Calculated properties

SnAuAgO$_{2}$ in C2/c, No. 15 was studied in PBEsol (remark: doubtful), where its mean high-frequency relative permittivity equals 10.35 and its long-wavelength index of refraction (isotropic average) equals 3.216.
NiRhP in P4/nmm, No. 129 was studied in WC (remark: doubtful: it includes the strain energy of another functional's geometry), where its formation enthalpy equals -0.70 eV atom⁻¹.
Within LAK, CdZnSeTe in P4/nmm is found to have a near-Fermi-level density of states (DOS, window half-width ≈ 0.2 eV) of 0.239 states/eV per atom.
ordered Ga$_{0.5}$Al$_{0.5}$Se in I4/mcm, No. 140 (ε$_{biax}$ = +0.5% in the (001) plane) was studied in r2SCAN, where its volume per atom equals 24.0 Å³ per atom.